Calculated properties

crystal & space group & system & theory & density of states within about 0.4 eV of the Fermi level [states/eV per atom] \\
\hline
Hf1 N2 W1 & No. 187 & point defect C$_{N}$, 1 of 18 replaced & r2SCAN & 0.118 \\
C15 ZrV$_{2}$ & - & - & PBE & 1.733 \\
RuAl & R-3m & neutral Ru-on-Al antisite, under +1% of biaxial strain in the (111) plane, 32-atom cell & PBEsol & 0.827 \\
D022 TaAl$_{3}$ & No. 139 & - & LAK & 0.161 \\